{"formula": "MoS5Se2TeW3", "sg": "Pm", "xc": "HSEsol", "remark": "doubtful: it includes the strain energy of another functional's geometry", "formation energy referenced to the Pm phases of W3MoS5Se3 and W3MoS5Te3 [meV/atom]": 1.384}